## ordered In0.4Ga0.6As in Cm, Ga_i^{0} defect, 30-atom supercell, referenced to the pure elements
HSE06 hybrid DFT results
remark: doubtful: it includes the strain energy of another functional's geometry
defect formation energy: 3.11 eV

## AlB6N7 in C2, v_Al^{0} defect, 56-atom supercell, referenced to the pure elements
DFT (PBEsol) results
defect formation energy: 6.67 eV

## Pd14ZnAs in Amm2, Zn_Pd^{0} defect (site 2 of 7), 32-atom supercell, referenced to the pure elements
MACE-MPA-0 (machine-learned potential) results
defect formation energy: -1.30 eV

## Ga2SeS, neutral Se-on-Ga antisite (next to 1 Ga, 1 S and 2 Se) in a sheet, 32-atom cell, from the pure elements
r2SCAN meta-GGA results
defect formation energy: 3.13 eV

## PtNi3Si5 in P3m1, neutral Ni vacancy (next to 4 Si), 36-atom cell, from the pure elements
r2SCAN-L results
remark: doubtful: it includes the strain energy of another functional's geometry
defect formation energy: 0.41 eV

## ordered Ge0.625Si0.375 in P-4m2, v_Si^{0} defect (next to 2 Ge and 2 Si), in the germanium-rich limit, using a cell of 32 atoms
r2SCAN meta-GGA results
defect formation energy: 3.20 eV

## LuScB2O6 in R-3, v_Sc^{0} defect, 40-atom supercell, referenced to the pure elements
r2SCAN meta-GGA results
defect formation energy: 15.34 eV

## ordered Mg0.5Zn0.5S0.75Se0.25 in Pm, v_S^{0} defect (site 3 of 3), 32-atom supercell, referenced to the pure elements
HSE06 hybrid DFT results
remark: doubtful: it includes the strain energy of another functional's geometry
defect formation energy: 4.08 eV

## MgAg2TeSe4 in Imma, Se_Ag^{0} defect (site 1 of 2), 32-atom supercell, referenced to the pure elements
r2SCAN meta-GGA results
remark: doubtful
defect formation energy: 0.65 eV

## Y2IrNiAl in Imm2, v_Y^{0} defect, 30-atom supercell, referenced to the pure elements
MACE-MPA-0 (machine-learned potential) results
defect formation energy: 2.79 eV

## CaMo6Te6 in P-6, v_Te^{0} defect (site 2 of 2), 26-atom supercell, referenced to the pure elements
PET-OMat-S (machine-learned potential) results
defect formation energy: 2.52 eV

## Hf4CuZn3 in P4/mmm, Hf_Cu^{0} defect, 32-atom supercell, referenced to the pure elements
r2SCAN meta-GGA results
defect formation energy: 1.23 eV

## KCdSbCl6 in P312, Sb_i^{0} defect, 27-atom supercell, referenced to the pure elements
HSE06 hybrid DFT results
defect formation energy: 1.98 eV

## Al7P3As4 in P1, As_P^{0} defect (site 3 of 3), 28-atom supercell, referenced to the pure elements
r2SCAN meta-GGA results
defect formation energy: 0.23 eV

## Pt5Ag3 in Cmmm, neutral Pt-on-Ag antisite (next to 4 Ag and 8 Pt), 32-atom cell, Pt-rich
r2SCAN+SOC results
remark: doubtful: it includes the strain energy of another functional's geometry
defect formation energy: 0.10 eV

## ordered Mg1.5Zn0.5In in P4/mmm, Mg_In^{0} defect, 24-atom supercell, referenced to the pure elements
HSE06 hybrid DFT results
remark: doubtful: it includes the strain energy of another functional's geometry
defect formation energy: 0.09 eV

## Rb2AgCrCl6 in Fm-3m, Rb_Ag^{0} defect, 40-atom supercell, referenced to the pure elements
DFT (PBEsol) results
defect formation energy: -2.16 eV

## Hf2Co6B in P4/mmm, Co_Hf^{0} defect, 36-atom supercell, referenced to the pure elements
MACE-MPA-0 (machine-learned potential) results
defect formation energy: 2.56 eV

## Bi2Sb4Se4Te5 in P1, v_Te^{0} defect (site 2 of 5), 30-atom supercell, referenced to the pure elements
DFT-LDA results
remark: doubtful: it includes the strain energy of another functional's geometry
defect formation energy: 2.00 eV

## CdZn6Te7 in R3m, v_Te^{0} defect (site 5 of 7), 42-atom supercell, referenced to the pure elements
BLYP+D3 results
remark: doubtful: it includes the strain energy of another functional's geometry
defect formation energy: 3.03 eV

## Na2LiTlCl6 in R3, neutral Na vacancy (site 1 of 2), 40-atom cell, from the pure elements
r2SCAN meta-GGA results
remark: doubtful: the cell's symmetry or starting geometry may have kept it from a lower structure
defect formation energy: 5.59 eV

## Co2Pd in P-62m, v_Co^{0} defect (next to 6 Co and 6 Pd), in the palladium-rich limit, using a cell of 36 atoms
MACE-MPA-0 (machine-learned potential) results
defect formation energy: 1.59 eV

## CsNaPbF6 in P312, H_i^{0} defect, 27-atom supercell, referenced to the pure elements
r2SCAN meta-GGA results
defect formation energy: -0.10 eV

## Mg3Cd2HgTe6 in Cm, neutral Te vacancy (site 5 of 6), 36-atom cell, from the pure elements
DFT (PBEsol) results
defect formation energy: 2.22 eV

## Sc3Pd12Sb in P4/mmm, v_Sc^{0} defect (site 2 of 2), 32-atom supercell, referenced to the pure elements
r2SCAN+D3(BJ)-ATM+SOC results
remark: doubtful: it includes the strain energy of another functional's geometry
defect formation energy: 5.23 eV

## Mg7Au2In in I4/mmm, Mg_Au^{0} defect, 50-atom supercell, referenced to the pure elements
GAM results
defect formation energy: 1.46 eV

## Cs2BrClF2 in I4mm, Cl_Br^{0} defect, 30-atom supercell, referenced to the pure elements
AM05 results
remark: doubtful: it includes the strain energy of another functional's geometry
defect formation energy: 0.10 eV

## TiRu6Al5 in I4/mmm, v_Ru^{0} defect (next to 6 Al and 2 Ti), 24-atom supercell, referenced to the pure elements
vdW-DF-cx results
remark: doubtful: it includes the strain energy of another functional's geometry
defect formation energy: 1.68 eV

## PtTeSe4, Pt_Se^{0} defect (next to 2 Pt and 1 Te) in a sheet, 36-atom supercell, referenced to the pure elements
SG4 results
remark: doubtful: it includes the strain energy of another functional's geometry
defect formation energy: 1.81 eV

## TiNbCo8Al2 in P3m1, Al_Co^{0} defect (site 4 of 4), 36-atom supercell, referenced to the pure elements
r2SCAN meta-GGA results
remark: doubtful
defect formation energy: -0.53 eV

## AuCu6Sn5 in P-6m2, v_Cu^{0} defect (site 3 of 3), 36-atom supercell, referenced to the pure elements
SevenNet-l3i5 (machine-learned potential) results
defect formation energy: 0.16 eV

## ordered Cd0.5Zn0.5Se0.875Te0.125 in Pm, Te_Cd^{0} defect (site 2 of 4), 32-atom supercell, referenced to the pure elements
GAM results
remark: doubtful: it includes the strain energy of another functional's geometry
defect formation energy: 2.87 eV